Calculated properties

Compound	System	Method	Remark	Stable charge state in the p-type limit (EF at the top of the 4H-SiC valence band) [e]	Stable charge q for a Fermi energy at the 4H-SiC conduction-band edge [e]
near-interfacial interstitial C in a stack of nitrided SiO2 on the polar faces of 4H-SiC	5.9 Å into the 4H-SiC from interface 1, the Si face, (0001), of 4H-SiC against nitrided SiO2, bonded to 1 C + 2 Si at charge +2, bonded to 1 C + 3 Si at charge -2	DFT-HSE06	one site in one model; shallow levels aren't counted; its rebonding leaves an atom further out short of a bond	2	-2